| formula | system | functional | remark | activation barrier from the adsorbed state [eV] | apparent barrier (transition state vs. separated reactants) [eV] |
|---|---|---|---|---|---|
| Si(100)-(2×1), with one H on each dimer atom | reaction hexyne → C6H10* (in which the surface's Si-Si bond parts; hexyne = 3-hexyne), 1.18 nm² cell | r2SCAN+rVV10 | this method missed its lab check on barriers | 1.76 | 1.40 |